Simulation summary

When Sc3Ni2Ga (space group P4/mmm) is calculated with r2SCAN meta-GGA, the Sc 3d partial density of states at the Fermi level per eV per Sc atom is 0.54, the Ni 3d partial density of states at the Fermi level per eV per Ni atom is 0.56, the Ga 4s partial density of states at the Fermi level per eV per Ga atom is 0.027 and the Ga 4p partial density of states at the Fermi level per eV per Ga atom is 0.37.
When LiEuBr4 (space group I41/a) is calculated with r²SCAN+rVV10, the Eu 5d partial density of states at the Fermi level per eV per Eu atom is 0.039, the Eu 4f partial density of states at the Fermi level per eV per Eu atom is 1.60 and the Br 4p partial density of states at the Fermi level per eV per Br atom is 0.50.